First-principles data

| Crystal | Symmetry | System | Theory | Remark | Result |
|---|---|---|---|---|---|
| karrooite (MgO5Ti2) | Cmcm | - | perturbation theory (r2SCAN+U) | - | electronic dielectric constant supplied to AMSET 4.6 |
| Fe5Si2B | I4/mcm | - | r2SCAN meta-GGA | - | mass per unit volume 6.85 g/cm^3; E_hull (compound itself excluded from the hull) 45 meV/atom; cohesive energy 5.08 eV atom⁻¹; density of states at the Fermi level 0.71 per eV per atom |
| EuNd2S4 | I-42d | - | r2SCAN+rVV10 | - | formation enthalpy -2.5 eV atom⁻¹ |
| La2MgO4 | Cmce | (100) slab | r2SCAN meta-GGA | may be polar | surface energy σ 2.4 J/m^2 |
| Al3Ge2O14SbSr3 | P321 | - | DD-r2SCANH with spin-orbit coupling | - | energy by which the lowest direct gap exceeds the band gap with the DD-r2SCANH functional 0.09 eV |
| AuCuO3Si | Cc | non-spin-polarized | r2SCAN meta-GGA | - | mass per unit volume 6.97 g/cm^3; cohesive energy 4.87 eV atom⁻¹ |
| Mn3Co4Ge | R-3m | - | r2SCAN meta-GGA | - | magnetic moment 1.6 μ_B/atom |
| ordered Mg0.25Zn0.75Te | I-42m | - | Boltzmann equation in r2SCAN+rVV10 | - | off-diagonal fraction κ_OD/κ_L at 300 K (BTE, r2SCAN) 0.71 %; ratio of κ_L in the most conductive direction to that in the least conductive at 300 K (Boltzmann transport, r²SCAN) 1.03; r2SCAN BTE phonon thermal conductivity κ_ph in the direction of poorest heat conduction at 300 K 12.75 W m⁻¹ K⁻¹; mean relative phonon linewidth at 300 K (BTE, r2SCAN) 1.03 %; r²SCAN+rVV10 κ_l,avg at T = 300 K 13.0 W m⁻¹ K⁻¹ |
| C4NbZr4 | I4/m | - | r2SCAN meta-GGA | the magnetic order is undecided | maximum magnetic moment on an individual atom 0.13 μ_B; absolute DOS spin polarization at E_F 5 %; energy of the lowest non-ferromagnetic order relative to the ferromagnetic state 3 meV per magnetic atom |
| Ge2I6Pb | P-31m | - | HSE06+D3 | - | magnetic moment 0.0 μ_B/atom |
| Sc3AsTe2 | C2/m | - | r2SCAN meta-GGA | - | volume 24 Å³ per atom |
| Ca2PbSnTe4 | P4/mmm | - | r2SCAN+rVV10 | - | formation enthalpy -1.1 eV atom⁻¹ |
| Lu2CdO4 | Fd-3m | - | HSE06 hybrid DFT | - | theoretical band gap 3.8 eV |
| CdGa4O8Sr | Imm2 | (211) slab | r2SCAN meta-GGA | - | surface energy σ 1.2 J/m^2 |
| MgGa2Te4 | I-4 | (100) surface | r2SCAN+rVV10 | - | surface energy σ 0.5 J/m^2 |
| B3NiW3 | Cmcm | - | r2SCAN meta-GGA | - | volume 10 Å³ per atom |
| P8Sr5 | C2/m | - | derived from AMSET without the carriers' screening of phonons (r2SCAN's bands fitted to HSE06's, with spin-orbit coupling), and from the phonons' Boltzmann equation (r2SCAN+rVV10) | - | p-type zT_max at 600 K with κ_lat extrapolated from 300 K 0.137 |
| AlHf3N | Cmcm | - | Ziman's formula (on r2SCAN's electron-phonon coupling, with PBEsol's spin-orbit correction) | - | d ln ρ_e-ph/dT at T = 300 K (r2SCAN, SOC-corrected where applicable) 0.381 % per K |
| GdSi3Zn | I4mm | - | Meep, on r2SCAN+rVV10 | - | wire-grid extinction ratio (ER) at λ = 193 nm 12.0 dB; wire-grid polarizer transmittance at 193 nm 30 % |
| La2NiOsO6 | P21/c | - | r2SCAN meta-GGA | - | mass per unit volume 8.36 g/cm^3; E_hull (compound itself excluded from the hull) 48 meV/atom; cohesive energy 6.22 eV atom⁻¹ |
| La4As2O9 | P1 | - | r2SCANh | - | volume 20 Å³ per atom |
| Cu5Sn | C2/m | (11-1) slab | r2SCAN meta-GGA | - | work function 4.4 eV |
| VW2B4 | Immm | - | r2SCAN meta-GGA | - | formation enthalpy -0.5 eV atom⁻¹ |
| O2PrRb | R-3m | (10-17) slab | r2SCAN meta-GGA | - | surface energy σ 0.6 J/m^2 |
| NdAuGa3 | I4mm | - | r2SCAN, from the optical spectrum | - | free-carrier plasma energy 4.45 eV |
| InSb3Se6 | R3m | - | r2SCAN+rVV10 | - | mass per unit volume 5.92 g/cm^3; E_hull (compound itself excluded from the hull) 17 meV/atom; cohesive energy 3.10 eV atom⁻¹ |
| Ge5Te6 | R-3 | temperature: 300 | Boltzmann equation in r2SCAN | - | mode-averaged phonon linewidth normalized by frequency at 300 K with the r2SCAN meta-GGA 10.2 % |
| BiO5SrV | P-1 | - | HSE06 hybrid DFT | - | theoretical lowest direct bandgap 4.19 eV |
| AsHgI6Rb2 | Fm-3m | (211) slab | r2SCAN+rVV10 | - | work function 5.1 eV |
| AgGeInSe4 | I-4 | - | r2SCAN with the gap of HSE06, with independent particles | - | highest principal refractive index n_max (λ → ∞) 2.73; E_0 (Wemple-DiDomenico model) 4.5 eV |
| Al6Cr | Cmcm | wavelength: 633, thickness: 10 | r2SCAN, for the best-conducting or the mean polarisation | above a zero of ε1 at 0.98 eV that is too damped to count | lowest plasmon resonance energy (max-conductivity or avg. polarization) 16.87 eV |
| HgAs2 | P63/mmc | - | optB86b-vdW | - | volume 26 Å³ per atom |